Simulation summary

compound; space group; case; theory; remark; result
gaseous MoI; -; name: molybdenum monoiodide; binary-encounter-Bethe (BEB) theory on G0W0 levels//ωB97X-D3(BJ); not checked against measurements; "peak electron-impact total ionization cross section (TICS) 13.2 Å²; energy of the electron-impact ionisation cross-section maximum 54 eV"
reaction SiH3CH3* → CH3* + SiH3* on Si-terminated TaSi2(10-12) precovered with 7.9 CH3 per nm²; -; in-plane cell area 1.53 nm²; harmonic transition-state theory on RPBE//rev-vdW-DF2; "the layer has a lower arrangement that the search missed; the barrier may be too high, as the path starts above the reactants' lowest state; the surface itself rearranges; counts from the reactant's rearranged layer; the top may be too high, as its layer is in a higher form than the reactant's; further bonds break past the saddle"; log10(reaction probability per collision from the gas) at 300 °C, site blocking by the layer ignored -33.4
amorphous In-Ga oxide (In:Ga = 3:1); -; In atom (bonded to 4 O at 2.00 to 2.22 Å), defect-free, quenched sample 7; HSE06 on r²SCAN geometries; "such values missed their lab check, which had only other elements; a learned potential made the glass"; ¹¹⁵In quadrupolar coupling constant C_Q -443 MHz
transition state of the gas-phase protolysis Pt(CH3)2(cod) + CH3CH2OH → Pt(CH3CH2O)(CH3)(cod) + CH4; -; "singlet path; cod: 1,5-cyclooctadiene"; ωB97X-D3(BJ); -; "imaginary-mode wavenumber (magnitude) 1375 cm^-1; total Hirshfeld charge of the reactant 1 fragment 0.18 e"
(3,3-dimethyl-1-butyne)dicobalt hexacarbonyl on the bare Ti(0001) surface; -; molecular adsorption, coverage 0.84 nm⁻²; vdW-DF2; "partly dissociated, with a bond stretched by over 18%; at best metastable, as a reacted form is lower in r2SCAN+rVV10"; shortest bond length between an Co atom of the adsorbate and an Ti atom of the surface 2.56 Å
ordered Hf0.5Zr0.5O2; P21; gold substitutional on hafnium, alloy with an ordered atomic arrangement; G₀W₀@r²SCAN + r²SCAN relaxation energies; "spin-orbit coupling matters here, and is left out; less sure for a partly filled d or f shell; the host's gap may be too narrow; not converged with the cell's size; not checked against measurements"; "(0/+1) charge transition level above the VBM 1.27 eV; (-1/0) charge transition level above the VBM 1.43 eV; (-2/-1) charge transition level above the VBM 2.94 eV; (-3/-2) charge transition level above the VBM 3.17 eV"
α-quartz SiO2; -; carbon substitutional on silicon paired with a missing oxygen atom, spin state with total moment 0 μB for defect charge 0 and 1 μB for defect charge -1, metastable form of the defect at charge -1; HSE06; "from an extrapolated curve; such barriers missed their lab check, and real ones can be far lower"; "Eb,n (classical, CC diagram, q = 0 before capture) 0.31 eV; Marcus activation energy for electron capture by the defect in charge state 0 0.28 eV"
bcc W Σ3 (111)[1-10] symmetric tilt GB with N at the boundary; -; interstitial, 2.87 solute atoms/nm²; PBEsol + Landauer transport; "the same calculation in r2SCAN missed its lab check on pure metals' clean boundaries; the functionals differ widely on the added resistance; may not be converged"; "additional specific resistance due to the solute -0.22 fΩ m²; specific resistance (resistance × area) 1.20 fΩ m²; mean probability of electron backscattering at the interface 52.6 %; Landauer conductance per unit cross-sectional area 0.4405 ×10¹⁵ S/m²"